* ordered Ge₀.₇₅Si₀.₂₅ in R3m, rhombohedral, (112̄0) face, 4.0 Å film, hydrogen-capped: PBEsol VBM depth below vacuum 4.93 eV
* GaSe in P-6m2, sheet, 2 layers: PBE+D3(BJ) electron band mass 0.14 m₀